Computed values

extra O atom at an interstitial site near the amorphous Al2O3/amorphous InGaZn4O7 interface (0.3 Å from interface 2 in a-Al2O3, bonded to 3 Al for q = 0 and to 3 Al for q = -2) was studied in hybrid DFT (HSE06) (remark: one site in one model; shallow levels aren't counted; the defect moves or rebonds away from this site), where its stable charge state at the a-InGaZn4O7 VBM equals 0.00 e and its stable charge state at the CBM of amorphous InGaZn4O7 equals -2 e.
Within DFT (r2SCAN), near-interface In_Hf in an a-HfO2/a-InGaZn4O7 stack (interface 2, depth 2.0 Å into a-HfO2, 8 oxygen neighbors) (remark: one site in one model; shallow levels aren't counted; includes a wider rearrangement of the stack) is found to have a stable charge state at the a-InGaZn4O7 VBM of 0.00 e and a stable charge state at the CBM of amorphous InGaZn4O7 of -1 e.